According to HSE06 on r2SCAN geometries, an In atom (neighbours O at 2.05, 2.10, 2.17, 2.19 and 2.21 Å; nearest metal Ga at 2.97 Å; 2.49 Å from the defect) at an O vacancy (charge +1; the missing O was bonded to 3 In and 1 Zn; nearest metals In at 1.8 Å, Zn at 1.9 Å, In at 2.5 Å, In at 2.6 Å and Ga at 3.5 Å) in a-InGaZnO4 (remark: not checked against measurements; a learned potential made the glass; this method's Ga and In couplings were 30 to 70% too small in two measured radicals; the isotropic part lacks core polarization; this form is never the stable one in HSE06) has an isotropic ¹¹⁵In hyperfine coupling of -18.5 MHz, a principal ¹¹⁵In hyperfine value (smallest in size) of -15.2 MHz, a principal ¹¹⁵In hyperfine value (middle in size) of -20.0 MHz and a principal ¹¹⁵In hyperfine value (largest in size) of -20.4 MHz.